Calculated properties

monoclinic ordered Hf0.5Zr0.5O2 (Pc, monoclinic), (001) plane strained biaxially by +1%; HSE06; calculated smallest direct gap 5.795 eV
trigonal MgZn2P2 (magnesium zinc phosphide) (P-3m1, trigonal); GW (G0W0 from HSE06); calculated smallest direct gap 2.374 eV